Simulation summary

With transition-state theory on r2SCAN+rVV10, we obtain for the reaction [C5H14NSi]* + AlEt3 → Et* + [C5H14NSi]AlEt2* (AlEt3 = triethylaluminium) at a full inhibitor layer of (dimethylamino)trimethylsilane (bound by SiMe3(NMe2) → SiC5H14N* + ½ H2; 2.0 per nm²) on clean W(110) (A = 1.48 nm², P = 10 Pa) (remark: not checked against measurements; with estimated vibrations) a log10 of the prefactor of the reaction from the adsorbed state in s⁻¹ at 250 °C of 10.8 and a base-10 logarithm of the unimolecular rate constant from the adsorbed state in s⁻¹ at 250 °C of -7.5.

Calculations on the reaction O-[C2H6ClSi]* + Ru(EtCp)2 → O-Ru(EtCp)* + [C2H6ClSi]EtCp (Ru(EtCp)2 = bis(ethylcyclopentadienyl)ruthenium) at a full inhibitor layer of dichlorodimethylsilane (bound by SiMe2Cl2 + H* → SiC2H6Cl* + HCl; 2.8 per nm²), less one molecule per cell, on amorphous SiO2 with 4.1 OH/nm² (A = 1.45 nm², P = 10 Pa) with transition-state theory on r2SCAN+rVV10 (remark: not checked against measurements; from a constrained structure, not a true saddle; one patch of a glass that a learned potential made; the slab has a lower form; with estimated vibrations) yield a log10 of the prefactor of the reaction from the adsorbed state in s⁻¹ at 250 °C of 11.1 and a base-10 logarithm of the unimolecular rate constant from the adsorbed state in s⁻¹ at 250 °C of -17.3.

Calculations on the reaction Ru(tmm)(CO)3 → Ru(tmm)(CO)2* + CO* (Ru(tmm)(CO)3 = tricarbonyl(trimethylenemethane)ruthenium) at a full inhibitor layer of methanethiol (bound by MeSH → CH3S* + ½ H2; 6.3 per nm²), less one molecule per cell, on bare Ru(0001) (1.57 nm² cell, gas at 10 Pa) with transition-state theory on r2SCAN+rVV10 (remark: not checked against measurements; from a constrained structure, not a true saddle; the inhibitors move aside, over an unknown barrier; the top may be a constrained point on the way into the layer; with estimated vibrations) yield a log10 of the prefactor of the reaction from the adsorbed state in s⁻¹ at 250 °C of 12.1 and a base-10 logarithm of the unimolecular rate constant from the adsorbed state in s⁻¹ at 250 °C of 0.9.